Computed values

Compound, Symmetry, System, Theory, Remark, CBM depth below vacuum [eV]
ordered Sn₀.₅Ge₀.₅S, #26, "two-dimensional (2D) nanosheet, 1-layer", HSE06@PBE, doubtful, 2.91
β-germanium nitride, -, "(0001) surface plane, 7.7 Å thick film", PBE, -, 5.05